Simulation summary

| Crystal | Symmetry | Theory | E_form [eV atom⁻¹] |
|---|---|---|---|
| Ca1 Ga1 Pt2 Zn1 | No. 129 | r²SCAN+D3(BJ) | -0.88 |